{"formula": "melt-quenched amorphous SrTiO3", "case": "O-site F, site-averaged, electron reservoir at the VBM and atomic reservoirs of F2 and O2 molecules", "xc": "DFT (r2SCAN)", "remark": "the same calculation in HSE06 failed its lab check; a learned potential made the glass", "formation energy in charge state +1 [eV]": -2.91, "formation energy in charge state 0 [eV]": 0.32, "formation energy in charge state -1 [eV]": 3.68}